Task: estimate the DFT (PBE) result for orthorhombic Ga2B2SbP3 (Fmm2).
Answer: mean Sb–neighbor distance (4 nearest neighbors) 2.438 Å

Q: What does DFT (PBE) give for Ga5AlSb3P3 (Cm)?
A: The mean Sb–neighbor distance (4 nearest neighbors) is 2.644 Å and the mean P–neighbor distance (4 nearest neighbors) is 2.434 Å.